crystal, system, functional, remark, eQV_zz/h (⁶⁷Zn) [MHz], N↑ − N↓ in the atom's Voronoi cell [electrons]
ZnO, "S-for-O substitution next to a Na-for-Zn substitution, charge 0, spin 1/2, about C3v symmetry, nucleus: Zn with 4 O at 1.96 to 1.98 Å, 4.58 Å from the atom with the most spin, mean of 6 alike", DD-PBE0 on HSE06 geometries, this charge is never the stable one, 3.62, 0.001